First-principles data

* Cu in Fm-3m, cleavage along a (111) plane decorated with H interstitials, 9.04 H per nm² or 1 per 2 primitive cells of the plane, neutral cell, cut between atomic planes 2.06 Å apart: RPBE on rescaled r²SCAN geometries (remark: not checked against measurements) change in work of separation per H solute atom vs. the undoped crystal, without surface relaxation -0.47 eV, peak cohesive stress in unrelaxed cleavage, approximated by the stress at r2SCAN's peak-stress opening 14.2 GPa, relative change in cohesive strength vs. the pure crystal (estimated at the r2SCAN peak-stress separation) -17.9 %
* Ge in Fd-3m, cleavage along a (111) plane decorated with H interstitials, 7.16 H per nm² or 1 per primitive cell of the plane, neutral cell, cut between atomic planes 2.46 Å apart: r2SCAN (remark: not checked against measurements; the guests' form in the crystal is probably only metastable) change in work of separation per H solute atom vs. the undoped crystal, without surface relaxation -1.64 eV